Task: estimate the DFT (r2SCAN) result for a Pt_Si center in RuSi (Pm-3m, No. 221).
Answer: Bader charge of Pt -0.54 e, magnetic moment of Pt 0 μB, relaxation volume 5.2 Å³, shortest Pt-Ru distance 2.61 Å and shortest Pt-Si distance 2.90 Å